compound, space group, method, "ε″ (interband, 3 eV)", "ε″ (interband, 5 eV)"
tetragonal Ta2Co2Rh, #127, DFT-r2SCAN, 26, 14